DFT results

Mo3Ru3Al5 in Cm, +1.2% biaxial strain in the (001) plane
functional: GGA-PBEsol
lattice constant a: 8.904 Å
b-axis lattice constant: 3.911 Å
cell length c: 9.620 Å
ρ_calc: 7.476 g cm⁻³
mean nearest-neighbor separation: 2.588 Å
shortest Ru–X distance (X in the first shell): 2.509 Å

SiCO4 in Cmmm, no. 65, under 10 GPa pressure
functional: LDA
lattice constant a: 5.688 Å
b-axis lattice constant: 5.668 Å
ρ_calc: 4.369 g cm⁻³

Ta2Nb2AsP3 in C2, -2% uniaxial strain along [010]
functional: GGA-PBEsol
lattice constant a: 4.759 Å
b-axis lattice constant: 11.14 Å
cell length c: 4.759 Å
ρ_calc: 9.423 g cm⁻³
mean nearest-neighbor separation: 2.515 Å
shortest P–X distance (X in the first shell): 2.494 Å

NiPdCo in P3m1, no. 156, (11-20)-plane biaxial strain: -2%
functional: GGA-PBE
lattice constant a: 2.605 Å
cell length c: 6.170 Å
ρ_calc: 10.07 g cm⁻³
mean nearest-neighbor separation: 2.473 Å
shortest Ni–X distance (X in the first shell): 2.408 Å
longest center-to-vertex distance in the Ni coordination polyhedron: 2.679 Å

HgCdCl2Br2 in P21/m, no. 11, under uniaxial strain of +1.6% in the [010] direction
functional: PBE+D3(BJ)
lattice constant a: 6.784 Å
b-axis lattice constant: 4.034 Å
cell length c: 12.45 Å
ρ_calc: 5.396 g cm⁻³
mean nearest-neighbor separation: 2.663 Å
shortest Cd–X distance (X in the first shell): 2.648 Å

Si6GeC5 in P31m, no. 157, under uniaxial strain of -3% in the [11-20] direction
functional: r²SCAN
lattice constant a: 5.545 Å
cell length c: 5.286 Å
ρ_calc: 3.623 g cm⁻³
mean nearest-neighbor separation: 1.916 Å
shortest Si–X distance (X in the first shell): 1.855 Å
longest center-to-vertex distance in the Si coordination polyhedron: 1.962 Å

Ti2SnPb3O9 in Cm, no. 8, under uniaxial strain of +1% in the [010] direction
functional: LDA
remark: doubtful: the cell may not be fully relaxed
lattice constant a: 9.765 Å
cell length c: 6.827 Å
ρ_calc: 8.704 g cm⁻³
mean nearest-neighbor separation: 2.015 Å
shortest O–X distance (X in the first shell): 1.806 Å
longest center-to-vertex distance in the O coordination polyhedron: 2.082 Å

Zn2SSe in P-4m2, no. 115, (001)-plane biaxial strain: +1%
functional: GGA-PBE
lattice constant a: 3.994 Å
cell length c: 5.524 Å
ρ_calc: 4.557 g cm⁻³
mean nearest-neighbor separation: 2.408 Å
shortest Se–X distance (X in the first shell): 2.471 Å
longest center-to-vertex distance in the Se coordination polyhedron: 2.471 Å

SiSn in Cm, no. 8
functional: GGA-PBEsol
lattice constant a: 14.04 Å
b-axis lattice constant: 4.215 Å
cell length c: 7.338 Å
ρ_calc: 4.556 g cm⁻³
mean nearest-neighbor separation: 2.480 Å
conventional unit-cell parameter β: 99.85 degrees

LaNdO3 in P3m1
functional: GGA-PBE
lattice constant a: 3.873 Å
cell length c: 6.155 Å
ρ_calc: 6.879 g cm⁻³
mean nearest-neighbor separation: 2.398 Å

Mn12Sm2P7 in P-6, no. 174
functional: GGA-PBE
lattice constant a: 9.336 Å
cell length c: 3.623 Å

ZnMgO2 in P3m1, no. 156, (0001)-plane biaxial strain: +1.5%
functional: GGA-PBE
lattice constant a: 3.349 Å
cell length c: 5.122 Å
ρ_calc: 4.060 g cm⁻³
mean nearest-neighbor separation: 2.007 Å
shortest Zn–X distance (X in the first shell): 2.016 Å
longest center-to-vertex distance in the Zn coordination polyhedron: 2.020 Å

Ti2Te3 in P-31c, no. 163
functional: r²SCAN
lattice constant a: 6.797 Å
cell length c: 12.68 Å
ρ_calc: 6.269 g cm⁻³
mean nearest-neighbor separation: 2.780 Å
shortest Ti–X distance (X in the first shell): 2.779 Å
longest center-to-vertex distance in the Ti coordination polyhedron: 3.043 Å

PtPdSi in P-62m, -0.5% biaxial strain in the (0001) plane
functional: GGA-PBE
lattice constant a: 6.428 Å
cell length c: 3.691 Å
ρ_calc: 12.43 g cm⁻³
mean nearest-neighbor separation: 2.450 Å
shortest Pd–X distance (X in the first shell): 2.534 Å
longest center-to-vertex distance in the Pd coordination polyhedron: 2.902 Å

RhCo4Ni2 in R3m, +1.5% biaxial strain in the (0001) plane
functional: GGA-PBE
lattice constant a: 2.586 Å
cell length c: 42.76 Å
ρ_calc: 9.170 g cm⁻³
mean nearest-neighbor separation: 2.494 Å
shortest Rh–X distance (X in the first shell): 2.586 Å
longest center-to-vertex distance in the Rh coordination polyhedron: 2.631 Å

Al3GaAsSb3 in R3m, no. 160
functional: GGA-PBE
lattice constant a: 4.318 Å
cell length c: 42.32 Å
ρ_calc: 4.307 g cm⁻³
mean nearest-neighbor separation: 2.613 Å

ZnSiAsSb in R3m
functional: GGA-PBE
lattice constant a: 4.171 Å
cell length c: 20.42 Å
ρ_calc: 4.697 g cm⁻³
mean nearest-neighbor separation: 2.528 Å
shortest As–X distance (X in the first shell): 2.499 Å
longest center-to-vertex distance in the As coordination polyhedron: 2.561 Å

Co in Fm-3m
functional: GGA-PBEsol
lattice constant a: 3.466 Å
ρ_calc: 9.398 g cm⁻³
mean nearest-neighbor separation: 2.451 Å
experiment: a = 3.54 Å (γ, fcc, high-temperature phase), density 8.8 g/cm³ (fcc, 298 K)

AlGa3In2Sb6 in P3m1, no. 156
functional: GGA-PBE
lattice constant a: 4.498 Å
cell length c: 22.06 Å
ρ_calc: 5.140 g cm⁻³
mean nearest-neighbor separation: 2.720 Å
shortest Ga–X distance (X in the first shell): 2.686 Å
longest center-to-vertex distance in the Ga coordination polyhedron: 2.734 Å

cubic PbHfO3 in Pm-3m
functional: GGA-PBE
lattice constant a: 4.155 Å
ρ_calc: 10.04 g cm⁻³
mean nearest-neighbor separation: 2.249 Å

SnGe5N8 in I-4, no. 82
functional: GGA-PBEsol
lattice constant a: 6.902 Å
cell length c: 6.970 Å
ρ_calc: 5.939 g cm⁻³
mean nearest-neighbor separation: 1.855 Å

Bi3Mn2Y3O14 in R-3m, no. 166
functional: PBE+U
lattice constant a: 7.673 Å
cell length c: 17.89 Å

ScSb3Se4Te2 in R3m, -1% biaxial strain in the (0001) plane
functional: PBE+D3(BJ)
lattice constant a: 4.006 Å
cell length c: 58.13 Å
ρ_calc: 6.051 g cm⁻³
mean nearest-neighbor separation: 2.844 Å
shortest Sb–X distance (X in the first shell): 2.778 Å
longest center-to-vertex distance in the Sb coordination polyhedron: 3.036 Å

Y2Ag3CrF12 in P3
functional: PBE+U
lattice constant a: 6.307 Å
cell length c: 6.778 Å

Na in P63/mmc
functional: GGA-PBEsol
remark: doubtful: the k-mesh, or the interpolation on it, may be too coarse
lattice constant a: 3.685 Å
cell length c: 6.190 Å
mean nearest-neighbor separation: 3.685 Å
experiment: a = 3.767, c = 6.154 Å (α, hP2, below 36 K)

Al2ScLaO6 in P-3m1, no. 164
functional: GGA-PBE
lattice constant a: 3.481 Å
cell length c: 11.54 Å
ρ_calc: 4.577 g cm⁻³
mean nearest-neighbor separation: 1.947 Å
shortest La–X distance (X in the first shell): 2.360 Å
longest center-to-vertex distance in the La coordination polyhedron: 2.360 Å

Ga4Te2SeS in P3m1, no. 156, P3m1 configuration, 0% heteroatomic pairs
functional: PBE+D3(BJ)
lattice constant a: 3.892 Å
cell length c: 16.04 Å
ρ_calc: 5.091 g cm⁻³
mean nearest-neighbor separation: 2.496 Å

Sn2Ge5Si in R3m, no. 160, (0001)-plane biaxial strain: -2%
functional: GGA-PBEsol
lattice constant a: 4.034 Å
cell length c: 41.71 Å
ρ_calc: 5.327 g cm⁻³
mean nearest-neighbor separation: 2.495 Å
shortest Sn–X distance (X in the first shell): 2.577 Å
longest center-to-vertex distance in the Sn coordination polyhedron: 2.715 Å

ZnCdSe2 in P3m1, no. 156, (0001)-plane biaxial strain: +1%
functional: GGA-PBEsol
lattice constant a: 4.170 Å
cell length c: 6.789 Å
ρ_calc: 5.454 g cm⁻³
mean nearest-neighbor separation: 2.501 Å
shortest Se–X distance (X in the first shell): 2.443 Å
longest center-to-vertex distance in the Se coordination polyhedron: 2.632 Å

PtHfSe4 in C2/m, no. 12, (100)-plane biaxial strain: -2.4%
functional: r2SCAN+D3(BJ)
lattice constant a: 13.60 Å
b-axis lattice constant: 3.631 Å
cell length c: 6.048 Å
ρ_calc: 8.315 g cm⁻³
mean nearest-neighbor separation: 2.554 Å
shortest Pt–X distance (X in the first shell): 2.529 Å

Pt2TiSe6 in P-3m1, no. 164
functional: PBE+D3(BJ)
lattice constant a: 3.688 Å
cell length c: 15.66 Å
ρ_calc: 8.209 g cm⁻³
mean nearest-neighbor separation: 2.534 Å

SnSi2O6 in C2, no. 5, under uniaxial strain of +1.5% in the [100] direction
functional: GGA-PBEsol
lattice constant a: 9.339 Å
b-axis lattice constant: 4.852 Å
cell length c: 5.650 Å
ρ_calc: 3.514 g cm⁻³
mean nearest-neighbor separation: 1.660 Å
shortest O–X distance (X in the first shell): 1.621 Å